* (100)-oriented Na<sub>4</sub>GaI<sub>5</sub> surface (space group C2/m), 6.6 Å film: LDA surface energy 0.4 J/m²
* Fe2IrAl3 (space group P4/mmm), (110) surface, 8.2 Å film: PET-OMat-S (machine-learned potential) surface energy 1.9 J/m²
* NbRh8 (space group I4/mmm), (001) surface, 3.8 Å film: MACE-MPA-0 (machine-learned potential) surface energy 2.2 J/m²
* Y3CuAl3Si2 (space group P-62m), (10-10) surface, 17.8 Å film: r2SCAN surface energy 1.2 J/m²
* (110)-oriented LaYAgCu surface (space group P4mm), 7.5 Å film: HSE06 (remark: doubtful: it includes the strain energy of another functional's geometry) surface energy 0.9 J/m²
* (100)-oriented BaAgVTe<sub>3</sub> surface (space group P2<sub>1</sub>/m), 7.8 Å film: r2SCAN surface energy 0.5 J/m²
* (11-20)-oriented MgLaPd<sub>4</sub>In<sub>2</sub> surface (space group R-3m), 9.1 Å film: LDA (remark: doubtful: it includes the strain energy of another functional's geometry) surface energy 1.3 J/m²
* (11-20)-oriented CoWP<sub>2</sub> surface (space group P6<sub>3</sub>/mmc), 4.9 Å film: LDA surface energy 2.7 J/m²
* SrAuAs (space group I41md), (110) surface, 6.2 Å film: LDA (remark: doubtful: it includes the strain energy of another functional's geometry) surface energy 0.7 J/m²
* (110)-oriented Hf<sub>2</sub>Pd<sub>2</sub>Au surface (space group Cmcm), 9.3 Å film: HSE06 (remark: doubtful: it includes the strain energy of another functional's geometry) surface energy 1.8 J/m²
* (100)-oriented Rb<sub>2</sub>NaHgF<sub>6</sub> surface (space group I4/m), 12.3 Å film: HSE06 (remark: doubtful: it includes the strain energy of another functional's geometry) surface energy 0.3 J/m²
* LaAlWO6 (space group P312), (11-20) surface, 5.1 Å film: PET-OMat-S (machine-learned potential) surface energy 0.9 J/m²
* (010)-oriented Ti<sub>2</sub>V<sub>2</sub>C<sub>3</sub> surface (space group C2/m), 6.0 Å film: PET-OMat-S (machine-learned potential) surface energy 3.2 J/m²
* Mn3Co (space group P63/mmc), (0001) surface, 7.8 Å film: PET-OMat-S (machine-learned potential) surface energy 2.6 J/m²
* (10-10)-oriented Pb<sub>2</sub>CdSe<sub>2</sub>Te surface (space group P-3m1), 11.1 Å film: WC (remark: doubtful: it includes the strain energy of another functional's geometry) surface energy 0.4 J/m²
* (10-10)-oriented Sc<sub>2</sub>Pd<sub>3</sub>Al surface (space group P-3m1), 11.7 Å film: PBEsol surface energy 1.6 J/m²
* (110)-oriented TiVCoAl surface (space group F-43m), 10.5 Å film: r2SCAN surface energy 2.4 J/m²
* (100)-oriented NiAg<sub>2</sub>Al<sub>4</sub> surface (space group I4mm), 5.7 Å film: EAM (force field) (remark: doubtful: the cells may differ in a second way, such as a distortion that only some of them made, so their differences needn't come from the stated change) surface energy 1.2 J/m²
* (110)-oriented TiTaWRu surface (space group P4mm), 8.9 Å film: HSE06 (remark: doubtful: it includes the strain energy of another functional's geometry) surface energy 3.1 J/m²
* Sr2CaIr (space group Pnma), (010) surface, 9.7 Å film: vdW-DF3-opt1 (remark: doubtful: it includes the strain energy of another functional's geometry) surface energy 0.5 J/m²
* (010)-oriented Ta<sub>3</sub>O<sub>7</sub>F surface (space group Cmmm), 16.0 Å film: HISS (remark: doubtful: it includes the strain energy of another functional's geometry) surface energy 1.4 J/m²
* (100)-oriented UNi<sub>2</sub>As<sub>2</sub> surface (space group P4/nmm), 6.2 Å film: r2SCAN (remark: doubtful: it includes the strain energy of another functional's geometry) surface energy 1.0 J/m²
* (001)-oriented HfVGe surface (space group P4/nmm), 7.2 Å film: MS0 (remark: doubtful: it includes the strain energy of another functional's geometry) surface energy 2.4 J/m²
* (10-10)-oriented CaMgIn surface (space group P-62m), 20.7 Å film: SG4 (remark: doubtful: it includes the strain energy of another functional's geometry) surface energy 0.9 J/m²